## Cl6KNaZr (P-31c, no. 163)
r2SCAN+rVV10 results
hole mass (in the ab plane): 27 m_e
hole mass (along c): 7.2 m_e

## Au2F8Sr (I422, no. 97)
r2SCAN results
hole mass (in the ab plane): 3.5 m_e
hole mass (along c): 6.2 m_e

## AgBaScSe3 (Pnma, no. 62)
r2SCAN+rVV10 results
hole mass (along b): 0.30 m_e
hole mass (along c): 1.1 m_e
hole mass (along a): 1.6 m_e

## B12CNaP (Ima2, no. 46)
r2SCAN results
hole mass (along a): 0.71 m_e
hole mass (along b): 0.81 m_e
hole mass (along c): 0.83 m_e

## C24H22CuN4O4 (P-1, no. 2)
r2SCAN+rVV10 results
hole mass (at 5° from the normal to the ac plane): 1.9 m_e
hole mass (at 3° from a): 4.7 m_e

## ClF6ReTl3 (P4/mbm, no. 127)
r2SCAN results
hole mass (along c): 14 m_e

## Rb3KTl2Br6 (C2/m)
r2SCAN+rVV10 results
hole mass (at 13° from a): 5.0 m_e
hole mass (along b): 7.4 m_e
hole mass (at 13° from the normal to the ab plane): 9.1 m_e

## AmCaO8V2 (I-4m2, no. 119)
r2SCAN results
hole mass (in the ab plane): 5.3 m_e
hole mass (along c): 6.1 m_e

## BBaCuGdO5 (P4bm, no. 100)
r2SCAN results
hole mass (in the ab plane): 0.39 m_e

## C11H10N2O (Cc, no. 9)
r2SCAN+rVV10 results
hole mass (at 27° from the normal to the ab plane): 7.0 m_e
hole mass (along b): 7.2 m_e
hole mass (at 7° from [10−1]): 14 m_e

## calcium chloride iodide (C2/m, no. 12)
r2SCAN+rVV10 results
hole mass (along b): 0.51 m_e
hole mass (along c): 9.0 m_e
hole mass (normal to the bc plane): 43 m_e

## cesium tetraiodozincate (Pnma, no. 62)
r2SCAN+rVV10 results
hole mass (along b): 0.39 m_e
hole mass (along c): 5.7 m_e
hole mass (along a): 6.4 m_e

## Ag2HgO4 (I4_1/a, no. 88)
r2SCAN results
hole mass (in the ab plane): 3.2 m_e
hole mass (along c): 9.4 m_e

## Ba2Cs2S6U (C2/m, no. 12)
r2SCAN+rVV10 results
hole mass (along b): 1.4 m_e
hole mass (along a): 2.0 m_e
hole mass (normal to the ab plane): 5.0 m_e

## K2MoO6Se (P2_1/c, no. 14)
r2SCAN results
hole mass (at 15° from c): 4.2 m_e
hole mass (along b): 12 m_e
hole mass (at 15° from the normal to the bc plane): 19 m_e

## Tl2FeVF6 (I4/mmm)
r2SCAN+U results
hole mass (in the ab plane): 44 m_e

## brannerite-type zinc metavanadate (C2/m, no. 12)
r2SCAN results
hole mass (at 6° from a): 0.98 m_e
hole mass (at 6° from the normal to the ab plane): 1.4 m_e
hole mass (along b): 3.8 m_e

## AuCr3O8 (C2/m, no. 12)
r2SCAN+U results
hole mass (at 9° from [101]): 1.7 m_e
hole mass (at 14° from [10−1]): 3.4 m_e
hole mass (along b): 4.5 m_e

## AcO6PaSr2 (P2_1/c, no. 14)
r2SCAN results
hole mass (at 4° from a): 1.8 m_e
hole mass (along b): 2.0 m_e
hole mass (at 4° from the normal to the ab plane): 4.0 m_e

## HfK2S2Se (Cmcm, no. 63)
r2SCAN+rVV10 results
hole mass (along b): 0.57 m_e
hole mass (along c): 0.70 m_e
hole mass (along a): 9.8 m_e

## Dy2ErO6Rb3 (C2/m, no. 12)
r2SCAN results
hole mass (along a): 1.8 m_e
hole mass (along b): 1.9 m_e
hole mass (normal to the ab plane): 3.5 m_e

## yttrium nitrate (P2_1/c, no. 14)
r2SCAN+rVV10 results
hole mass (along c): 8.2 m_e
hole mass (along b): 14 m_e
hole mass (normal to the bc plane): 34 m_e

## Br8CrMg3 (C2/m, no. 12)
r2SCAN+U+rVV10 results
hole mass (along b): 47 m_e

## Tl2NbSCl5 (I4mm)
r2SCAN+rVV10 results
hole mass (in the ab plane): 0.73 m_e
hole mass (along c): 2.1 m_e